First-principles data

r²SCAN on HSE06 geometries predicts that the Ca-Sn pair (Ca_{Hf}–Sn_{Hf}) in monoclinic HfO₂ [P2₁/c] (charge -1, spin 1/2, about C1 symmetry, nucleus: O with 1 Sn at 2.00 Å, 1 Hf at 2.09 Å, 1 O at 2.16 Å and 1 Ca at 2.44 Å, with the most spin) (remark: this charge is never the stable one; in a test radical the isotropic part was over 25% off the all-electron value) has an isotropic ¹⁷O hyperfine coupling a of -71.2 MHz and an axial ¹⁷O hyperfine coupling b (A∥ = a + 2b) of -75.4 MHz.

r²SCAN on HSE06 geometries predicts that the Hf-vacancy pair (Hf_{Al}–v_{Al}) in corundum (Al₂O₃) (charge 0, spin 1, about C1 symmetry, nucleus: O with 3 Al at 1.87 to 1.93 Å, 3.26 Å from the atom with the most spin) (remark: in a test radical the isotropic part was over 25% off the all-electron value) has an isotropic ¹⁷O hyperfine coupling a of -46.0 MHz and an axial ¹⁷O hyperfine coupling b (A∥ = a + 2b) of -56.0 MHz.

HSE06 predicts that the Si-vacancy pair (Si_{Ge}–v_{Ge}) in tetragonal GeO₂ (charge -3, spin 1/2, about C1 symmetry, nucleus: O with 1 Si at 1.80 Å and 1 Ge at 1.93 Å, with the most spin) has an isotropic ¹⁷O hyperfine coupling a of -58.3 MHz, an axial ¹⁷O hyperfine coupling b (A∥ = a + 2b) of -130 MHz, a net spin on the atom (in its Voronoi cell) of 0.847 electrons, a net s spin on the atom (in its PAW sphere) of 0.014 electrons and a net p spin on the atom (in its PAW sphere) of 0.690 electrons.

PBEsol on HSE06 geometries predicts that Rh substituting for Zr in monoclinic ZrO₂ [P2₁/c] (charge +1, spin 1, about C1 symmetry, nucleus: O with 1 Rh at 2.03 Å and 3 Zr at 2.19 to 2.32 Å, 2.03 Å from the atom with the most spin) has an isotropic ¹⁷O hyperfine coupling a of 0.45 MHz, an axial ¹⁷O hyperfine coupling b (A∥ = a + 2b) of 2.82 MHz, a quadrupole coupling eQVzz/h of ¹⁷O of -3.74 MHz and a net spin on the atom (in its Voronoi cell) of 0.060 electrons.

HSE06 predicts that Mn substituting for Ga in β-Ga₂O₃ (charge -1, spin 5/2, on the Ga site with 6 O at a mean 2.00 Å, about Cs symmetry, nucleus: O with 3 Ga at 1.84 to 2.03 Å and 1 Mn at 2.25 Å, 2.25 Å from the atom with the most spin, mean of 3 alike) has an isotropic ¹⁷O hyperfine coupling a of -7.86 MHz, an axial ¹⁷O hyperfine coupling b (A∥ = a + 2b) of -1.29 MHz, a quadrupole coupling eQVzz/h of ¹⁷O of 3.74 MHz, a field-gradient asymmetry η of 0.85, a net spin on the atom (in its Voronoi cell) of 0.044 electrons and a net s spin on the atom (in its PAW sphere) of 0.004 electrons.

DD-PBE0 on HSE06 geometries predicts that Ta substituting for Hf in HfZrO₄ [Pc] (polar orthorhombic phase, Hf and Zr in alternate (001) planes, charge 0, spin 1/2, about C1 symmetry, nucleus: O with 1 Hf at 2.12 Å, 2 Zr at 2.15 to 2.24 Å and 1 Ta at 2.23 Å, 2.23 Å from the atom with the most spin) has an isotropic ¹⁷O hyperfine coupling a of 0.21 MHz, an axial ¹⁷O hyperfine coupling b (A∥ = a + 2b) of -3.26 MHz, a quadrupole coupling eQVzz/h of ¹⁷O of 0.70 MHz and a net spin on the atom (in its Voronoi cell) of 0.034 electrons.